Simulation summary

At the r2SCAN-D4//ωB97X-D3(BJ) level, the gas-phase reaction WCl5 + Si(NH2)4 → W(NH2)Cl4 + SiCl(NH2)3 (second reactant: a molecular model of an amino group; surface modeled: silicon nitride) (remark: not checked against measurements; another of the model's groups binds in the highest saddle, which may lie too low; strong spin-orbit coupling is left out) shows an enthalpy barrier at 298 K with respect to the free reactants on the doublet potential energy surface of -18.6 kJ/mol.
According to PBE0-D3(BJ), the gas-phase reaction Se(OtBu)2 → Se(OH)(OtBu) + Me2C=CH2 (remark: not checked against measurements) has a Δ‡H at 298 K (one step) of 204.3 kJ/mol and a ΔS^‡ for one step at 298 K, 1 bar of 23 J/(mol K).
According to r2SCAN-D4//ωB97X-D3(BJ), the gas-phase reaction Hf(CH3O)3Cp + cyclo[NHSiH2NHSiH2] → Hf(cyclo[NSiH2NHSiH2])(CH3O)2Cp + CH3OH (second reactant: a molecular model of a silazane ring of two Si; surface modeled: silicon nitride) (remark: not checked against measurements; the saddle lies below the separated products; a structure keeps a stray imaginary mode) has a H(TS) − H(separated reactants) at 298 K on the singlet (S = 0) surface of 29.1 kJ/mol.
According to optB88-vdW//PBE0-D3(BJ), the gas-phase reaction AlH2(EtCp) → AlH + cyclo[C(CH2CH3)CHCH2CHCH] (remark: the same calculation in ωB97M-V missed its lab check on main-group barriers; the saddle lies below the separated products; a bond opens before this saddle, over an unknown barrier) has a one-step enthalpy of activation, 298 K of 169.8 kJ/mol.
According to CCSD(T)//ωB97M-V, the gas-phase reaction SiI(CH3)3 → Si(CH2)(CH3)2 + HI (remark: the same calculation in ωB97M-V missed its lab check on main-group barriers; the saddle lies below the separated products) has a one-step enthalpy of activation, 298 K of 292.1 kJ/mol.
According to ωB97M-V//PBE0-D3(BJ), the gas-phase reaction Al(OEt)3 + NH3 → Al(NH2)(OEt)2 + EtOH (remark: not checked against measurements; the saddle lies below the separated products; the reactants first form a complex; the barrier from the reactants' complex may be much higher) has an enthalpy of activation, ΔH‡, at T = 298 K for a single step, with separated reactants as the zero of enthalpy of -35.2 kJ/mol, a single-step activation free energy from separated reactants at 298 K and 1 bar of 13 kJ/mol, a single-step activation free energy from separated reactants at 500 K and 1 bar of 46 kJ/mol and a single-step activation free energy from separated reactants at 700 K and 1 bar of 78 kJ/mol.
According to CCSD(T)//PBE0-D3(BJ), the gas-phase reaction As(OiPr)3 → As(OH)(OiPr)2 + propene (remark: not checked against measurements) has a Δ‡H at 298 K (one step) of 246.8 kJ/mol.
At the CCSD(T)//PBE0-D3(BJ) level, the gas-phase reaction Al(CH2CHCH2)(CH3)2 → AlH(CH3)2 + CH2CCH2 (remark: the same calculation in ωB97M-V missed its lab check on main-group barriers; a bond opens before this saddle, over an unknown barrier) shows a one-step enthalpy of activation, 298 K of 184.9 kJ/mol.
According to ωB97M(2)//PBE0-D3(BJ), the gas-phase reaction Pd(iPr-amd)2 + H2O → Pd(OH)(iPr-amd) + HiPr-amd (iPr-amd: N,N'-diisopropylacetamidinato) (remark: not checked against measurements; the saddle lies below the separated products; the barrier from the reactants' complex may be much higher) has an enthalpy of activation, ΔH‡, at T = 298 K for a single step, with separated reactants as the zero of enthalpy of 33.1 kJ/mol.
According to PBE0-D3(BJ), the gas-phase reaction BF3 + NH3 → BF2(NH2) + HF (remark: not checked against measurements; the barrier from the reactants' complex may be much higher) has an enthalpy of activation, ΔH‡, at T = 298 K for a single step, with separated reactants as the zero of enthalpy of 50.4 kJ/mol and a ΔS‡ (298 K, 1 bar), one step, relative to separated reactants of -145 J/(mol K).
At the r2SCAN-D4//ωB97X-D3(BJ) level, the gas-phase oxidative addition Ir(EtCp) + NH3 → IrH(EtCp)(NH2) (remark: the same calculation in ωB97M-V missed its lab check on activation energies; strong spin-orbit coupling is left out) shows a H(TS) − H(separated reactants) at 298 K on the singlet (S = 0) surface of -90.5 kJ/mol.
At the ωB97M(2)//PBE0-D3(BJ) level, the gas-phase reaction Zr(OiPr)4 + NH3 → Zr(NH2)(OiPr)3 + iPrOH (remark: not checked against measurements; the saddle lies below the separated products; the barrier from the reactants' complex may be much higher) shows an enthalpy of activation, ΔH‡, at T = 298 K for a single step, with separated reactants as the zero of enthalpy of 40.9 kJ/mol.
At the PBE0-D3(BJ) level, the gas-phase reaction HfEt4 + H2S → HfEt3(SH) + C2H6 (remark: not checked against measurements; the barrier from the reactants' complex may be much higher) shows an enthalpy of activation, ΔH‡, at T = 298 K for a single step, with separated reactants as the zero of enthalpy of -1.9 kJ/mol and a ΔS‡ (298 K, 1 bar), one step, relative to separated reactants of -169 J/(mol K).
According to r2SCAN-D4//ωB97X-D3(BJ), the gas-phase reaction CH3CH2OH + Si(NH2)(OSiH3)3 → NH3 + Si(OSiH3)3(OCH2CH3) (second reactant: a molecular model of an amino group on oxide; surface modeled: silicon oxynitride) (remark: not checked against measurements) has a H(TS) − H(separated reactants) at 298 K on the singlet (S = 0) surface of 46.0 kJ/mol.
At the ωB97M(2)//ωB97M-V level, the gas-phase reaction Si2H6 → SiH4 + SiH2 (remark: the same calculation in ωB97M-V missed its lab check on main-group barriers; the saddle lies below the separated products) shows a one-step enthalpy of activation, 298 K of 181.2 kJ/mol.
At the PBE0-D3(BJ)//ωB97X-D3(BJ) level, the bimolecular gas-phase addition step H₂ + OsO₄ → OsH(O)₃(OH) (remark: not checked against measurements) shows a H(TS) − H(separated reactants) at 298 K on the singlet (S = 0) surface of 214.1 kJ/mol.
At the PBE0-D3(BJ) level, the gas-phase reaction SiMe2Cl2 + H2O → SiMeCl2(OH) + CH4 (remark: not checked against measurements; the barrier from the reactants' complex may be much higher) shows an enthalpy of activation, ΔH‡, at T = 298 K for a single step, with separated reactants as the zero of enthalpy of 176.4 kJ/mol and a ΔS‡ (298 K, 1 bar), one step, relative to separated reactants of -150 J/(mol K).
At the PW6B95-D3(BJ)//ωB97X-D3(BJ) level, the gas-phase reaction HfCl4 + B(OH)(OSiH3)2 → Hf(OB(OSiH3)2)Cl3 + HCl (second reactant: a molecular model of boron's hydroxyl; surface modeled: silica) (remark: not checked against measurements; the saddle lies below the separated products; another of the model's groups binds in the highest saddle, which may lie too low) shows a H(TS) − H(separated reactants) at 298 K on the singlet (S = 0) surface of 1.0 kJ/mol.
At the ωB97M(2)//PBE0-D3(BJ) level, the gas-phase reaction AlH2(CH3) → Al(CH3) + H2 (remark: the same calculation in ωB97M-V missed its lab check on main-group barriers) shows a one-step enthalpy of activation, 298 K of 295.4 kJ/mol.
At the r2SCAN-D4//PBE0-D3(BJ) level, the gas-phase reaction TiCl3(NEt2) → TiHCl3 + EtN=CHMe (remark: not checked against measurements; the saddle lies below the separated products) shows a Δ‡H at 298 K (one step) of 192.3 kJ/mol.
At the RPBE//PBE0-D3(BJ) level, the gas-phase reaction SiI3N(CH3)2 → SiIN(CH3)2 + I2 (remark: the same calculation in ωB97M-V missed its lab check on main-group barriers) shows a one-step enthalpy of activation, 298 K of 217.0 kJ/mol.
According to rev-vdW-DF2//ωB97M-V, the gas-phase reaction CH3CH(CH3)NCCH2 → CH3CHCH2 + CH2CNH (remark: the same calculation in ωB97M-V missed its lab check on main-group barriers) has a one-step enthalpy of activation, 298 K of 222.0 kJ/mol.
According to r2SCAN-D4//ωB97X-D3(BJ), the gas-phase oxidative addition CuCl + CH3CH2I → Cu(C2H5)ClI (remark: the same calculation in ωB97M-V missed its lab check on activation energies; a lower saddle may exist; backside and radical paths weren't searched) has an enthalpy of activation at 298 K (triplet pathway, from separated reactants) of 105.4 kJ/mol.
At the CCSD(T)//ωB97X-D3(BJ) level, the protolytic elimination of CH₄ from Al(CH₃)₂Cl + N₂H₄ to form Al(NH₂NH)(CH₃)Cl in the gas phase (remark: the same calculation in ωB97M-V missed its lab check on activation energies) shows a H(TS) − H(separated reactants) at 298 K on the singlet (S = 0) surface of 17.4 kJ/mol.